First-principles data

When C at an interstitial site next to C at an interstitial site in diamond cubic silicon in Fd-3m, cubic (charge -1, C2h symmetry, local vibrational mode: the highest of 5, shared by the defect's C and C) is calculated with r2SCAN meta-GGA, the harmonic wavenumber is 1150 cm-1, the harmonic wavenumber (64-site cell, one k-point) is 1166 cm-1, the harmonic wavenumber (¹³C in place of ¹²C at both of the defect's C) is 1110 cm-1 and the harmonic wavenumber (³⁰Si in place of ²⁸Si at a Si 1.76 Å from the defect's C) is 1147 cm-1.